Simulation summary

Formula  Symmetry  System  Functional  Remark  ΔE$_{sub}$ [eV]
barium cobalt silver nitride (Ba$_2$CoAgN)  P4/mmm  chlorine incorporated on the nitrogen sublattice, 1 in 6  r2SCAN meta-GGA  -  -0.63
La5Ir2Sn  Fmmm  Al substituting for Sn, 1 in 4  PET-MAD-S 1.6 (machine-learned potential)  -  1.39
ordered Mg$_{0.5}$Hg$_{0.5}$Se  P2$_1$/m  cadmium incorporated on the mercury sublattice, 1 in 8  HSE06 hybrid DFT  -  -0.63
RbPS$_3$  Immm  antimony incorporated on the phosphorus sublattice, 1 in 8  MACE-MPA-0 (machine-learned potential)  -  1.21
palladium silver phosphide (Pd$_5$AgP)  P4/mmm  indium incorporated on the silver sublattice, 1 in 4  DFT (PBEsol)  -  -1.97
intermetallic Sr$_4$HgPb$_2$  R-3m  lutetium incorporated on the strontium sublattice (7-fold site), 1 in 16  r2SCAN meta-GGA  -  1.14
LaAuS2  C2/m  Hf substituting for La, 1 in 9  HSE06 hybrid DFT  doubtful: it includes the strain energy of another functional's geometry  2.82
Pb7S2Se3Te2  P-1  O substituting for Se (site 1 of 2), 1 in 6  HSE06 hybrid DFT  -  -0.13
L12 ZrAl3  Pm-3m  Ta substituting for Zr, 1 in 8  PET-OMAD-S (machine-learned potential)  -  1.35
lithium niobite  P6$_3$/mmc  tin incorporated on the niobium sublattice, 1 in 8  AM05  doubtful: it includes the strain energy of another functional's geometry  6.55
intermetallic Mo$_6$PtNi  P4/mmm  niobium incorporated on the molybdenum sublattice (next to 8 Mo and 4 Ni), 1 in 24  HSE06 hybrid DFT  -  -0.07
calcium niobium oxide (CaNb$_3$O$_8$)  P1  titanium incorporated on the niobium sublattice (site 3 of 3), 1 in 9  DFT (PBEsol)  doubtful: it relaxed to a cell whose proportions differ from the given one's by over 8%  -1.69
BSi$_2$P  I-42d  gallium incorporated on the boron sublattice, 1 in 10  DFT (PBEsol)  -  1.26
B2 VRu  Pm-3m  Sb substituting for V, 1 in 16  DFT (PBEsol)  -  0.58
Ti$_3$Si$_5$C$_8$  Cm  aluminum incorporated on the silicon sublattice (site 5 of 5), 1 in 10  TPSS  doubtful: it includes the strain energy of another functional's geometry  1.32
Sr3TaAl2O9  P-3m1  Hf substituting for Sr (site 2 of 2), 1 in 9  TM  doubtful: it includes the strain energy of another functional's geometry  -2.55
Al$_4$Ga$_3$P$_6$As  Cm  lead incorporated on the gallium sublattice (site 1 of 3), 1 in 9  DFT-LDA  doubtful: it includes the strain energy of another functional's geometry  2.24
zirconium molybdate  C2/m  tantalum incorporated on the molybdenum sublattice, 1 in 8  r²SCAN+rVV10  doubtful: the cells may differ in a second way, such as a distortion that only some of them made, so their differences needn't come from the stated change  -0.30
Sc$_4$AsTe$_3$  I4/mmm  bromine incorporated on the tellurium sublattice (site 1 of 2), 1 in 12  DFT-LDA  doubtful: it includes the strain energy of another functional's geometry  0.03
InGa4As2Sb3  R3m  Ge substituting for Sb (site 3 of 3), 1 in 9  DFT (PBEsol)  doubtful: it relaxed to a cell whose proportions differ from the given one's by over 8%  0.49
La2Sc2Bi2P  I4/mmm  As substituting for Bi, 1 in 10  PET-OMat-S (machine-learned potential)  -  -0.32
intermetallic TiVMo$_6$  P4/mmm  tin incorporated on the vanadium sublattice, 1 in 4  DFT (PBEsol)  -  1.30
intermetallic Mn$_3$Au$_4$  I4/mmm  titanium incorporated on the manganese sublattice (14-fold site), 1 in 15  DFT (PBEsol)  not the ground state  -1.11
orthorhombic lanthanum titanium trioxide  -  phosphorus incorporated on the oxygen sublattice (4-fold site), 1 in 24  r2SCAN meta-GGA  -  5.32